Computed values

trigonal Cl3 Mo1 (space group P-31c) by r2SCAN+U+rVV10 => bulk modulus K 19 GPa
tetragonal Au1 Pd6 V1 (space group P4/mmm) by DFT (r2SCAN) => bulk modulus K 182 GPa
tetragonal Cr4 Mo5 V1 (space group P4/mmm) by DFT (r2SCAN) => bulk modulus K 234 GPa
MgCoP (space group P4/nmm) by DFT (r2SCAN) => bulk modulus K 116 GPa
tetragonal La2 P1 S1 (space group P4/mmm) by r2SCAN+rVV10 => bulk modulus K 84 GPa
orthorhombic Ir3 Rh3 W2 (space group Amm2) by DFT (r2SCAN) => bulk modulus K 348 GPa
monoclinic Ag8 Ga2 Mg1 (space group C2/m) by DFT (r2SCAN) => bulk modulus K 94 GPa
orthorhombic Cs1 F2 O2 P1 (space group Pnma) by DFT (r2SCAN) => bulk modulus K 16 GPa
orthorhombic Bi1 N1 O4 (space group Pcca) by r2SCAN+rVV10 => bulk modulus K 66 GPa
rhombohedral Ca1 La4 Y2 (space group R-3m) by DFT (r2SCAN) => bulk modulus K 25 GPa
hexagonal Ca1 Rh6 Sb3 Si1 (space group P-6m2) by DFT (r2SCAN) => bulk modulus K 170 GPa
cubic Ag1 Ca6 Ir1 Sr2 (space group Fm-3m) by DFT (r2SCAN) => bulk modulus K 23 GPa
monoclinic H1 Rb1 S3 (space group P21) by r2SCAN+rVV10 => bulk modulus K 16 GPa
monoclinic Rh1 S4 Ti2 (space group C2/m) by DFT (r2SCAN) => bulk modulus K 109 GPa
orthorhombic Ca1 Sc1 Zn4 (space group Pmmm) by DFT (r2SCAN) => bulk modulus K 64 GPa
Ca2Pt6Si (space group C2/m) by DFT (r2SCAN) => bulk modulus K 158 GPa
orthorhombic Ca2 O5 Rh1 Sr1 (space group Immm) by DFT (r2SCAN) => bulk modulus K 135 GPa
orthorhombic La1 S1 Se2 (space group Cmcm) by r2SCAN+rVV10 => bulk modulus K 54 GPa
tetragonal Pt4 Ta1 Zn3 (space group P4/mmm) by DFT (r2SCAN) => bulk modulus K 208 GPa
trigonal Co1 Ir1 O6 Pt1 (space group P-31c) by r2SCAN+U => bulk modulus K 145 GPa
hexagonal Al1 Se1 (space group P63/mmc) by r2SCAN+rVV10 => bulk modulus K 31 GPa
tetragonal Ag3 Ga3 Se8 Si1 (space group P-4) by r2SCAN+rVV10 => bulk modulus K 50 GPa
triclinic C3H4KN3OS3 (space group P-1) by r2SCAN+rVV10 => bulk modulus K 18 GPa
Hf5N2 (space group C2/c) by DFT (r2SCAN) => bulk modulus K 174 GPa
YIrZn4 (space group F-43m) by DFT (r2SCAN) => bulk modulus K 133 GPa
hexagonal Ni1 P1 Y1 (space group P-6m2) by DFT (r2SCAN) => bulk modulus K 133 GPa
monoclinic C9H9F3N2O3S (space group P21) by r2SCAN+rVV10 => bulk modulus K 16 GPa
monoclinic Ca1 Se4 Y2 (space group P2/m) by r2SCAN+rVV10 => bulk modulus K 47 GPa
IrPdGe2 (space group Pmn21) by DFT (r2SCAN) => bulk modulus K 170 GPa
SnBiAs2 (space group R-3m) by r2SCAN+rVV10 => bulk modulus K 73 GPa
HfGeS4 (space group Cmc21) by r2SCAN+rVV10 => bulk modulus K 33 GPa
HfTi2V (space group P4/mmm) by DFT (r2SCAN) => bulk modulus K 112 GPa